Vanadium replacing Al in ScAl7N8 (#8) (ordered alloy, Wyckoff position 2a, coordinated by 4 N at an average distance of 1.91 Å) was studied in DFT-HSE06 (remark: a charge may not be stable; this method missed its lab check), where its lowest stable charge equals -2 e.